Computed values

- copper (Cu) (space group Fm-3m, No. 225), Ge impurity on the (111) surface, unreconstructed, with the A step (close-packed, with a square microfacet), on the vicinal (557) surface with terraces 12.4 Å wide, one Ge per 7.6 Å of step, with Ge attached to the step as an adatom: DFT-PBEsol (remark: converged only to about 0.04 eV) work function change relative to the clean surface 0.10 eV